Simulation summary

Sc2Rh4Pt2B in I4/mmm, neutral Pt vacancy, 36-atom cell, from the pure elements
functional: PBEsol
formation energy: 2.80 eV

Cd8S7Se in Pmm2, point defect V_S^0 (site 2 of 5), 32-atom supercell, referenced to the pure elements
functional: WC
remark: doubtful: it includes the strain energy of another functional's geometry
formation energy: 3.02 eV

Pt5Al in P-62m, point defect V_Al^0, Al-rich limit, 36-atom supercell
functional: r2SCAN
formation energy: 3.84 eV

NaBa2Ta3O9 in P-3m1, point defect B_i^0, 30-atom supercell, referenced to the pure elements
functional: SevenNet-0 (machine-learned potential)
formation energy: 2.83 eV

Ti5Co3 in P6_3/mcm, point defect Ti_Co^0, Co-rich limit, 32-atom supercell
functional: TM
remark: doubtful: it includes the strain energy of another functional's geometry
formation energy: 2.05 eV

BaScB2O6 in R-3, neutral Sc interstitial, 30-atom cell, from the pure elements
functional: MACE-MPA-0 (machine-learned potential)
formation energy: -7.60 eV

RbCrCl3 in P-1, point defect V_Cr^0 (4-fold site), 30-atom supercell, referenced to the pure elements
functional: PBEsol
remark: not the ground state; doubtful: it relaxed to a cell whose proportions differ from the given one's by over 8%
formation energy: -1.23 eV

Ag3In5Sn in Cm, point defect V_Ag^0 (next to 2 Ag, 6 In and 2 Sn), 27-atom supercell, referenced to the pure elements
functional: PBEsol
formation energy: 0.12 eV